HfO2:Te (6.25 cat%) in the monoclinic P21/c phase, no applied stress, one SQS realization with cell contents Hf30Te2O64 / r2SCAN (remark: not checked against measurements) / pseudocubic short-axis length: 5.137 Å / second-longest pseudocubic lattice parameter: 5.186 Å / longest pseudocubic lattice parameter: 5.328 Å
antipolar orthorhombic Pbca HfO2, coherent with the (011) plane of the polar phase at -1% biaxial strain, in its own most stable orientation / PBEsol (remark: not checked against measurements) / pseudocubic short-axis length: 4.992 Å / second-longest pseudocubic lattice parameter: 5.041 Å / longest pseudocubic lattice parameter: 5.176 Å
antipolar Pbca phase of ZrO2 with Al substituted on 12.5% of the cation sites and 3.12% of the O sites vacant for charge compensation, no applied stress, one SQS realization with cell contents Zr28Al4O62 / r²SCAN+rVV10 (remark: not checked against measurements) / pseudocubic short-axis length: 5.014 Å / second-longest pseudocubic lattice parameter: 5.064 Å / longest pseudocubic lattice parameter: 5.178 Å
tetragonal (P42/nmc) Hf0.5Zr0.5O2 with Ga on 6.25% of the cation sites and compensating vacancies on 1.56% of the O sites, clamped to the polar phase's (001) plane at -3% biaxial strain, in its own lowest orientation, one quasi-random Hf15Zr15Ga2O63 cell / r²SCAN+rVV10 (remark: not checked against measurements) / pseudocubic short-axis length: 4.876 Å / second-longest pseudocubic lattice parameter: 5.086 Å / longest pseudocubic lattice parameter: 5.236 Å
(Ga, P) co-doped monoclinic HfO2 (P21/c) with 9.38% Ga and 9.38% P on the cation sites, no applied stress, one SQS realization with cell contents Hf26Ga3P3O64 / r2SCAN (remark: not checked against measurements) / pseudocubic short-axis length: 5.075 Å / second-longest pseudocubic lattice parameter: 5.185 Å / longest pseudocubic lattice parameter: 5.352 Å
antipolar Pbca phase of HfO2 with Y substituted on 12.5% of the cation sites and 3.12% of the O sites vacant for charge compensation, no applied stress, one SQS realization with cell contents Hf28Y4O62 / r²SCAN+rVV10 / pseudocubic short-axis length: 5.041 Å / second-longest pseudocubic lattice parameter: 5.109 Å / longest pseudocubic lattice parameter: 5.242 Å
monoclinic (P21/c) ZrO2 with Y on 12.5% of the cation sites and compensating vacancies on 3.12% of the O sites, with the dopants filling adjacent cation planes in turn, normal to the polar phase's a axis, no external stress, supercell composition Zr28Y4O62 / LDA / pseudocubic short-axis length: 5.137 Å / second-longest pseudocubic lattice parameter: 5.182 Å / longest pseudocubic lattice parameter: 5.282 Å
tetragonal (P42/nmc) Hf0.75Zr0.25O2 with Sr on 6.25% of the cation sites and compensating vacancies on 3.12% of the O sites, stress-free, one quasi-random Hf23Zr7Sr2O62 cell / PBEsol (remark: not checked against measurements; the tetragonal cell is distorted, and is tetragonal only on average) / pseudocubic short-axis length: 5.103 Å / second-longest pseudocubic lattice parameter: 5.108 Å / longest pseudocubic lattice parameter: 5.147 Å
Ba-substituted polar orthorhombic ZrO2 with Ba on 3.12% of cation sites and 1.56% of the O sites vacant to compensate it, -1% biaxial strain relative to the polar phase's (111) plane, lowest-energy orientation for this phase, one Zr31BaO63 SQS cell / r2SCAN (remark: not checked against measurements) / pseudocubic short-axis length: 5.056 Å / second-longest pseudocubic lattice parameter: 5.105 Å / longest pseudocubic lattice parameter: 5.283 Å
magnesium-doped Hf0.5Zr0.5O2, monoclinic P21/c polymorph, 6.25% cation-site substitution, 3.12% of O sites vacant as compensation, +2% biaxial strain relative to the polar phase's (001) plane, lowest-energy orientation for this phase, one Hf15Zr15Mg2O62 SQS cell / r²SCAN+rVV10 (remark: not checked against measurements) / pseudocubic short-axis length: 5.123 Å / second-longest pseudocubic lattice parameter: 5.146 Å / longest pseudocubic lattice parameter: 5.324 Å
tetragonal polymorph of HfO2 (P42/nmc) with 3.12% of its cation sites taken by Sc and 3.12% by Ta, no applied stress, one SQS realization with cell contents Hf30ScTaO64 / r²SCAN+rVV10 (remark: not checked against measurements) / pseudocubic short-axis length: 5.045 Å / second-longest pseudocubic lattice parameter: 5.047 Å / longest pseudocubic lattice parameter: 5.176 Å
(Ga, Nb) co-doped monoclinic ZrO2 (P21/c) with 12.5% Ga and 12.5% Nb on the cation sites, no applied stress, one SQS realization with cell contents Zr24Ga4Nb4O64 / r²SCAN+rVV10 (remark: not checked against measurements) / pseudocubic short-axis length: 5.085 Å / second-longest pseudocubic lattice parameter: 5.112 Å / longest pseudocubic lattice parameter: 5.328 Å
antipolar o-Hf0.5Zr0.5O2 (Pbca) with Ti substituted at 6.25% of the cation sites, -1% biaxial strain relative to the polar phase's (111) plane, lowest-energy orientation for this phase, one Hf15Zr15Ti2O64 SQS cell / r²SCAN+rVV10 (remark: not checked against measurements) / pseudocubic short-axis length: 4.981 Å / second-longest pseudocubic lattice parameter: 5.035 Å / longest pseudocubic lattice parameter: 5.211 Å
beryllium-doped Hf0.5Zr0.5O2, monoclinic P21/c polymorph, 3.12% cation-site substitution, 1.56% of O sites vacant as compensation, 0% biaxial strain relative to the polar phase's (111) plane, lowest-energy orientation for this phase, one Zr16Hf15BeO63 SQS cell / r2SCAN (remark: not checked against measurements; the monoclinic phase is strongly distorted) / pseudocubic short-axis length: 5.090 Å / second-longest pseudocubic lattice parameter: 5.183 Å / longest pseudocubic lattice parameter: 5.404 Å
ZrO2, tetragonal, S.G. P42/nmc, 6.25% of cation sites occupied by Ce, -3% biaxial strain relative to the polar phase's (001) plane, lowest-energy orientation for this phase, one Zr30Ce2O64 SQS cell / PBEsol (remark: not checked against measurements) / pseudocubic short-axis length: 4.925 Å / second-longest pseudocubic lattice parameter: 5.115 Å / longest pseudocubic lattice parameter: 5.236 Å
O-deficient t-Hf0.5Zr0.5O2 (P42/nmc) with 3.12% of O sites vacant and uncompensated, no applied stress, one SQS realization with cell contents Hf16Zr16O62 / HSE06 (remark: not checked against measurements) / pseudocubic short-axis length: 5.061 Å / second-longest pseudocubic lattice parameter: 5.061 Å / longest pseudocubic lattice parameter: 5.183 Å
antipolar orthorhombic (Pbca) ZrO2 with Ga on 6.25% of the cation sites and compensating vacancies on 1.56% of the O sites, stress-free, one quasi-random Zr30Ga2O63 cell / PBEsol (remark: not checked against measurements) / pseudocubic short-axis length: 5.014 Å / second-longest pseudocubic lattice parameter: 5.072 Å / longest pseudocubic lattice parameter: 5.228 Å
Al-doped Pbcn HfO2 (6.25 cat.% Al) with compensating O vacancies on 1.56% of O sites, no applied stress, one SQS realization with cell contents Hf30Al2O63 / r²SCAN+rVV10 (remark: not checked against measurements) / pseudocubic short-axis length: 4.892 Å / second-longest pseudocubic lattice parameter: 5.171 Å / longest pseudocubic lattice parameter: 5.657 Å
(Al, Ta) co-doped monoclinic HfO2 (P21/c) with 6.25% Al and 6.25% Ta on the cation sites, no applied stress, one SQS realization with cell contents Hf28Al2Ta2O64 / PBEsol (remark: not checked against measurements) / pseudocubic short-axis length: 5.070 Å / second-longest pseudocubic lattice parameter: 5.126 Å / longest pseudocubic lattice parameter: 5.270 Å
scandium-doped ZrO2, monoclinic P21/c polymorph, 6.25% cation-site substitution, 1.56% of O sites vacant as compensation, -2% biaxial strain relative to the polar phase's (001) plane, lowest-energy orientation for this phase, one Zr30Sc2O63 SQS cell / r2SCAN (remark: not checked against measurements) / pseudocubic short-axis length: 4.969 Å / second-longest pseudocubic lattice parameter: 5.171 Å / longest pseudocubic lattice parameter: 5.399 Å
calcium-doped Hf0.5Zr0.5O2, monoclinic P21/c polymorph, 6.25% cation-site substitution, 3.12% of O sites vacant as compensation, +2% biaxial strain relative to the polar phase's (111) plane, lowest-energy orientation for this phase, one Hf15Zr15Ca2O62 SQS cell / r2SCAN (remark: not checked against measurements) / pseudocubic short-axis length: 4.987 Å / second-longest pseudocubic lattice parameter: 5.159 Å / longest pseudocubic lattice parameter: 5.339 Å
tetragonal (P42/nmc) Hf0.5Zr0.5O2 with Y on 3.12% of the cation sites, Ga on 3.12% of the cation sites and compensating vacancies on 1.56% of the O sites, stress-free, one quasi-random Hf15Zr15YGaO63 cell / r2SCAN (remark: not checked against measurements) / pseudocubic short-axis length: 5.086 Å / second-longest pseudocubic lattice parameter: 5.093 Å / longest pseudocubic lattice parameter: 5.207 Å
tetragonal (P42/nmc) HfO2 with Al on 6.25% of the cation sites, Y on 6.25% of the cation sites and compensating vacancies on 3.12% of the O sites, stress-free, one quasi-random Hf28Al2Y2O62 cell / r²SCAN+rVV10 (remark: not checked against measurements; the tetragonal cell is distorted, and is tetragonal only on average) / pseudocubic short-axis length: 5.076 Å / second-longest pseudocubic lattice parameter: 5.081 Å / longest pseudocubic lattice parameter: 5.134 Å
tetragonal (P42/nmc) phase of HfO2 doped with Gd on 12.5% of cation sites, with 3.12% of the O sites vacant for charge compensation, +2% biaxial strain relative to the polar phase's (001) plane, lowest-energy orientation for this phase, one Hf28Gd4O62 SQS cell / r²SCAN+rVV10 (remark: not checked against measurements; the tetragonal cell is distorted, and is tetragonal only on average) / pseudocubic short-axis length: 5.079 Å / second-longest pseudocubic lattice parameter: 5.166 Å / longest pseudocubic lattice parameter: 5.361 Å
monoclinic (P21/c) ZrO2 with Bi on 18.8% of the cation sites and compensating vacancies on 4.69% of the O sites, stress-free, one quasi-random Zr26Bi6O61 cell / PBEsol (remark: not checked against measurements) / pseudocubic short-axis length: 5.215 Å / second-longest pseudocubic lattice parameter: 5.278 Å / longest pseudocubic lattice parameter: 5.362 Å
Ba-substituted polar orthorhombic HfO2 with Ba on 3.12% of cation sites and 1.56% of the O sites vacant to compensate it, +1% biaxial strain relative to the polar phase's (111) plane, lowest-energy orientation for this phase, one Hf31BaO63 SQS cell / LDA (remark: not checked against measurements) / pseudocubic short-axis length: 5.000 Å / second-longest pseudocubic lattice parameter: 5.036 Å / longest pseudocubic lattice parameter: 5.225 Å
Hf0.5Zr0.5O2 (Pca2₁) doped with Si at 6.25% of the cation sublattice, -2% biaxial strain relative to the polar phase's (111) plane, lowest-energy orientation for this phase, one Hf15Zr15Si2O64 SQS cell / LDA (remark: not checked against measurements) / pseudocubic short-axis length: 4.931 Å / second-longest pseudocubic lattice parameter: 4.960 Å / longest pseudocubic lattice parameter: 5.196 Å
tetragonal (P42/nmc) phase of ZrO2 doped with La on 12.5% of cation sites, with 3.12% of the O sites vacant for charge compensation, 0% biaxial strain relative to the polar phase's (111) plane, lowest-energy orientation for this phase, one Zr28La4O62 SQS cell / LDA (remark: not checked against measurements) / pseudocubic short-axis length: 5.112 Å / second-longest pseudocubic lattice parameter: 5.113 Å / longest pseudocubic lattice parameter: 5.154 Å
tetragonal (P42/nmc) phase of ZrO2 doped with Ca on 6.25% of cation sites, with 3.12% of the O sites vacant for charge compensation, +2% biaxial strain relative to the polar phase's (111) plane, lowest-energy orientation for this phase, one Zr30Ca2O62 SQS cell / r²SCAN+rVV10 (remark: not checked against measurements; the tetragonal cell is distorted, and is tetragonal only on average) / pseudocubic short-axis length: 5.143 Å / second-longest pseudocubic lattice parameter: 5.159 Å / longest pseudocubic lattice parameter: 5.192 Å
monoclinic (P21/c) ZrO2 with Ge on 12.5% of the cation sites, with the dopants filling adjacent cation planes in turn, normal to the polar phase's a axis, stress-free, Zr28Ge4O64 cell / LDA (remark: not checked against measurements) / pseudocubic short-axis length: 5.076 Å / second-longest pseudocubic lattice parameter: 5.076 Å / longest pseudocubic lattice parameter: 5.268 Å
antipolar orthorhombic (Pbca) ZrO2 with La on 6.25% of the cation sites and compensating vacancies on 1.56% of the O sites, with the dopants filling adjacent cation planes in turn, normal to the polar phase's c axis, no external stress, supercell composition Zr30La2O63 / r2SCAN (remark: not checked against measurements) / pseudocubic short-axis length: 5.080 Å / second-longest pseudocubic lattice parameter: 5.135 Å / longest pseudocubic lattice parameter: 5.291 Å
tetragonal polymorph of ZrO2 (P42/nmc) with 6.25% of its cation sites taken by Si and 6.25% by Ce, no applied stress, one SQS realization with cell contents Zr28Si2Ce2O64 / HSE06 (remark: not checked against measurements; the tetragonal cell is distorted, and is tetragonal only on average) / pseudocubic short-axis length: 5.081 Å / second-longest pseudocubic lattice parameter: 5.083 Å / longest pseudocubic lattice parameter: 5.262 Å